DFT results

| compound | symmetry | method | ΔH_f [eV atom⁻¹] |
|---|---|---|---|
| strontium palladium bismuth phosphide (Sr2Pd6BiP) | #59 | r2SCAN meta-GGA | -0.7 |
| CsCu2I2Cl | P21/m | r2SCAN+rVV10 | -0.9 |
| ScRh2Zn intermetallic | #123 | r2SCAN meta-GGA | -0.8 |
| thallium strontium uranium oxide (Tl4SrU3O12) | #229 | r2SCAN meta-GGA | -2.6 |